Calculated properties

crystal	symmetry	system	method	result	experiment
tungsten dinitride	Fd-3m	-	r2SCAN	computed smallest direct gap 0.96 eV	-
SrMn2P2	P-3m1	-	r2SCAN+rVV10	highest magnetic moment on any atom 3.85 μ_B; saturation magnetization 0.00 T; E(lowest non-FM order) − E(FM) -387.5 meV per magnetic atom	-
cuprous sulfide	Cmc21	-	derived from AFQMC on cohesion (with the RPA's size correction)	correlation component E_coh^corr of the cohesive energy 2.00 eV atom⁻¹	-
Cs4Cu5In2HfF24	P-1	-	r2SCAN+U	magnetization M 0.03 μB/atom	-
Ti11CrGa6	P-62m	double counting: fixed, bands: pbesol, kelvin: 600	PBEsol+DMFT at 600 K with a fixed double counting, paramagnetic	DMFT gap in the paramagnetic phase 0.0 eV; DMFT mass enhancement 1/Z 1.39; Sommerfeld parameter γ per f.u. in dynamical mean-field theory (DMFT) 75.7 mJ/(mol K²); DMFT persistent local moment 1.46 μ_B; equal-time local moment from DMFT 2.67 μ_B	-
LuGa3O6	P21/c	-	r2SCAN	volume 11.7 A^3/atom	-
Fe2AlSb	P-3m1	-	r2SCAN+rVV10	volume 16.9 A^3/atom	-
Ni3RuSb3	Cmcm	-	r2SCAN+rVV10	highest magnetic moment on any atom 0.61 μ_B; saturation magnetization 0.00 T; spin polarization ratio at the Fermi energy (absolute value) 0.00 %; E(lowest non-FM order) − E(FM) -5 meV per magnetic atom	-
ScHf2B2	P4/mbm	-	r2SCAN	compression modulus 152 GPa	-
beryllia	P42/mnm	-	r2SCAN	volumetric mass density 2.92 g/cc; cohesive energy (E_coh) 6.28 eV atom⁻¹	density 2.69 g/cm³ (beta, tetragonal); BeO (P63mc): cohesive energy 281 kcal/mol (experimental atomization energy per formula unit)
BaCr2Te4	Pnma	-	r2SCAN+rVV10	highest magnetic moment on any atom 3.22 μ_B; saturation magnetization 0.00 T; E(lowest non-FM order) − E(FM) -4 meV per magnetic atom	-
K16LiCaV8Mn6H48	Fm-3m	-	r2SCAN+rVV10	volumetric mass density 2.49 g/cc; decomposition energy (negative if stable) 48 meV per atom; cohesive energy (E_coh) 2.64 eV atom⁻¹; D(EF) 0.20 per eV per atom	-
Li7Nb12O24	P-1	-	PBEsol+DMFT at 600 K, paramagnetic	DMFT mass enhancement 1/Z 1.15; Sommerfeld parameter γ per f.u. in dynamical mean-field theory (DMFT) 38.7 mJ/(mol K²); max. local √⟨m_z²⟩ (DMFT) 1.52 μ_B; largest dynamically screened local magnetic moment along a single axis in the paramagnetic phase (DMFT) 0.16 μ_B; DMFT gap in the paramagnetic phase 0.0 eV	-
Zn3InN3	P2/m	-	r2SCAN	E_f 0.01 eV atom⁻¹	-
BaLa5Ir3	C2/m	-	r2SCAN	E_f -0.64 eV atom⁻¹	-
Nb5TcO15	Cc	-	r2SCAN	computed band gap 0.85 eV	-